Simulation summary

Experiment gives ErCl3 (C2/m) a density of 3.77 g/cm³ (monoclinic, 298 K, X-ray density). optB86b-vdW gives ErCl3 in C2/m a density ρ of 3.91 g/cc and an energy above the lowest-energy combination of other phases of 17 meV per atom.